First-principles data

[r²SCAN] A-type scandium(III) oxide, (0001) slab, 5.6 Å thick film: mean distance to the nearest neighbour = 2.124 Å, distance between the film's outermost nuclei = 4.098 Å, shortest distance between two atoms = 2.056 Å
[GGA-PBEsol] GeSi2N4 (P21/m), (010) surface, 4.5 Å film: mean distance to the nearest neighbour = 1.700 Å, distance between the film's outermost nuclei = 3.673 Å, shortest distance between two atoms = 1.615 Å
[r²SCAN] Ga2Ca (P6_3/mmc), (10-10) slab, 7.7 Å thick film: mean distance to the nearest neighbour = 2.822 Å, distance between the film's outermost nuclei = 6.595 Å, shortest distance between two atoms = 2.682 Å
[GGA-PBE] tantalum metal (Ta), (111) surface slab, t ≈ 10 Å, outermost Ta atoms replaced with Nb: mean distance to the nearest neighbour = 2.746 Å, height between the outermost atoms = 8.981 Å, distance from a replaced site to the nearest atom of the rest of the film = 2.635 Å
[GGA-PBEsol] Al3CuAg (P3m1), (11-20) slab, 6.3 Å thick film: mean distance to the nearest neighbour = 2.537 Å, distance between the film's outermost nuclei = 4.649 Å, shortest distance between two atoms = 2.466 Å
[GGA-PBEsol] ordered Ta0.5Nb0.5C (P4/mmm), (1 1 0) slab, 4.4 Å thick film: mean distance to the nearest neighbour = 2.135 Å, distance between the film's outermost nuclei = 2.291 Å, shortest distance between two atoms = 2.118 Å
[r²SCAN] Nb3S4 (P6_3/m), (0001) slab, 8.4 Å thick film: mean distance to the nearest neighbour = 2.426 Å, distance between the film's outermost nuclei = 7.314 Å, shortest distance between two atoms = 2.317 Å
[GGA-PBEsol] Zr2SrBaO6 (P4/mmm) (remark: doubtful): mean distance to the nearest neighbour = 2.246 Å, lattice constant a = 5.873 Å
[GGA-PBE] CuCo (P-6m2), (11-20) slab, 7.5 Å thick film: mean distance to the nearest neighbour = 2.404 Å, distance between the film's outermost nuclei = 6.261 Å, shortest distance between two atoms = 2.337 Å
[r²SCAN] TaTiGe2Si2 (F222), (1 1 0) slab, 6.3 Å thick film: mean distance to the nearest neighbour = 2.463 Å, distance between the film's outermost nuclei = 6.003 Å, shortest distance between two atoms = 2.421 Å
[r²SCAN] Ga3AlPAs3 (Cm), (010) surface, 9.9 Å film: mean distance to the nearest neighbour = 2.390 Å, distance between the film's outermost nuclei = 8.485 Å, shortest distance between two atoms = 2.320 Å
[GGA-PBEsol] LuCuS2 (P3m1), (11-20) surface, 7.6 Å film: mean distance to the nearest neighbour = 2.317 Å, distance between the film's outermost nuclei = 6.131 Å, shortest distance between two atoms = 2.209 Å
[GGA-PBE] Al3ScO6 (P-3m1), (10-10) slab, 5.4 Å thick film: mean distance to the nearest neighbour = 1.845 Å, distance between the film's outermost nuclei = 4.761 Å, shortest distance between two atoms = 1.733 Å
[GGA-PBEsol] Hg2SSe (P3m1), (11-20) surface, 4.3 Å film: mean distance to the nearest neighbour = 2.472 Å, distance between the film's outermost nuclei = 2.716 Å, shortest distance between two atoms = 2.433 Å
[r²SCAN] anti-CdCl2-type cesium monoxide, (11-20) slab, 14.4 Å thick film: mean distance to the nearest neighbour = 2.747 Å, distance between the film's outermost nuclei = 12.94 Å, shortest distance between two atoms = 2.604 Å
[LDA] InSc2N3 (I4/mmm), (1 1 0) slab, 4.5 Å thick film: mean distance to the nearest neighbour = 2.133 Å, distance between the film's outermost nuclei = 2.344 Å, shortest distance between two atoms = 2.079 Å